According to SG4, Cs2AuAs (Cmcm, No. 63) has a hole mass (harmonic mean over directions) of 0.831 m_e.